Simulation summary

With GLLB-SC, we obtain for SnSeS [P3m1, #156] (2/2 superlattice) a hole mass (harmonic mean over directions) of 0.546 m_e. Calculations on Li4Ag [I4/m, #87] with HSE06 (remark: doubtful: it includes the strain energy of another functional's geometry) yield a formation energy of -0.10 eV/atom. Calculations on Sr2VO3 [P-3m1] with r2SCAN+D3(BJ) (remark: not the ground state) yield a calculated band gap of 0.85 eV. Calculations on Ti6GeSb [Amm2, #38] (1/1 superlattice) with PET-OMat-S (machine-learned potential) yield a volume of 17.0 Å³/atom.